When BaLa2In2Se7 (Pbam) is calculated with r²SCAN+rVV10, the mean electron effective mass is 0.20 m_e.

When Al3B4O12Sn (R32) is calculated with r2SCAN, the mean electron effective mass is 4.00 m_e.

When F9Hg2NiRb3 (P-3m1) is calculated with r²SCAN+U, the mean electron effective mass is 0.46 m_e.

When C10H8I2N2Pd (C2/c) is calculated with r²SCAN+rVV10, the mean electron effective mass is 3.30 m_e.

When O12Re2Tm5 (C2/m) is calculated with r2SCAN, the mean electron effective mass is 0.90 m_e.

When Cs4O4Zr (P2_1/c) is calculated with r²SCAN+rVV10, the mean electron effective mass is 0.49 m_e.

We ran r²SCAN+rVV10 on Br6SrTc (C2/m) and found that its mean electron effective mass is 6.10 m_e.

When potassium lead hexanitrocuprate(II) (K2PbCu(NO2)6) (Fmmm) is calculated with r2SCAN, the mean electron effective mass is 1.40 m_e.

We ran r²SCAN+rVV10 on RbKBeBr4 (P21/m) and found that its mean electron effective mass is 0.36 m_e.

When CeLi2Se4Tm (P2/m) is calculated with r2SCAN, the mean electron effective mass is 0.63 m_e.

When Ca2La3O13Si3 (P6_3/m) is calculated with r2SCAN, the mean electron effective mass is 7.20 m_e.

We ran r²SCAN+rVV10 on ClI8Pa2 (C2/m) and found that its mean electron effective mass is 2.20 m_e.